Computed values

We ran HSE06 on a neutral Cd vacancy (site 2 of 7) in Cd₇HgSe₇Te (No. 8) (supercell of 32 atoms) and found that its computed maximum gap around the Fermi energy is 1.156 eV and its computed HOMO-LUMO energy gap ΔE_HL is 0.000 eV.
When a hexagonal perovskite Cl₃CsV(112̄0) slab (10.8 Å thick layer) is calculated with GGA-PBEsol (remark: not the ground state), the maximum atom-resolved spin moment is 1.891 μB.
We ran r²SCAN on a neutral As vacancy (site 2 of 5) in Al₂As₅In₄P (No. 156) (36-site supercell, all Δμ = 0 relative to the elemental phases) and found that its ΔE_f is 3.99 eV.
When FrO₄Rb (No. 12) is calculated with GGA-PBEsol, the N(E) within ~0.2 eV of E_F is 1.838 states/eV per atom, the shear modulus (VRH average) is 7.92 GPa, the aggregate Young's modulus Y (VRH) is 20.93 GPa, the Poisson's ratio ν_H in the Hill approximation is 0.321, the isotropic aggregate V_P is 2.468 km/s and the aggregate shear-wave velocity V_S is 1.266 km/s.
We ran GGA-PBEsol on an AsIn₆P₅(100) slab (No. 5) (18.8 Å thick layer) and found that its surface energy per unit area is 0.69 J m⁻².
When Co₄Ni₂Pt (No. 160) is calculated with GGA-PBEsol (remark: without LO-TO splitting), the highest optical phonon frequency at Γ is 295 cm-1.
When Sc4AgZnGa2 (R-3m) is calculated with r²SCAN, the lattice parameter a is 4.751 Å and the cell length c is 23.27 Å.
When neutral interstitial F in F₂NiPt (No. 166) (supercell of 36 atoms) is calculated with r²SCAN, the maximum atom-resolved spin moment is 1.710 μB.
We ran HSE06 on a Ge₄Sn₃(001) slab (No. 12) (slab thickness 12.8 Å, H-passivated) and found that its computed band-gap energy is 0.94 eV.
We ran LDA on Ga-site Ru in GaS (No. 166) (1/14 substitution) and found that its net magnetic moment of the simulation cell (spin only) is 1 μB and its maximum atom-resolved spin moment is 0.507 μB.
When a 2D sheet of BrSbTe (No. 156) (1 layer thick) is calculated with r2SCAN+D3(BJ), the computed band-gap energy is 1.63 eV.
We ran r2SCAN+SOC on La substituting for Ba in Ba3SrAs (R-3m) (1 in 21) and found that its N(E) within ~0.4 eV of E_F is 1.052 states/eV per atom.
We ran RS-DDH on Ag₁₃O₂₄S₂Sc₁₃ (No. 148) (intermediate defect pair) and found that its computed maximum gap around the Fermi energy is 3.445 eV and its computed HOMO-LUMO energy gap ΔE_HL is 3.445 eV.
We ran GGA-PBEsol on a Cl₃IPdRb₂(110) slab (No. 38) (4.1 Å thick layer) and found that its ionization potential is 5.55 eV.
We ran mBEEF on a Cu₂GeSe₂Te(100) slab (No. 44) (8.1 Å thick layer) (remark: doubtful: it includes the strain energy of another functional's geometry) and found that its surface energy per unit area is 0.27 J m⁻².
When an AgCa₂In(100) slab (No. 51) (10.5 Å thick layer) is calculated with WC, the WF is 3.10 eV.